DFT results

Q: What does optB86b-vdW give for Y<sub>4</sub>N<sub>3</sub> (R-3m, no. 166)?
A: The formation energy per atom is -1.66 eV/atom.

Q: What does r2SCAN+D4 give for CdSb<sub>2</sub>Se<sub>2</sub>S<sub>2</sub> (R-3m, no. 166)?
A: The formation energy per atom is -0.41 eV/atom.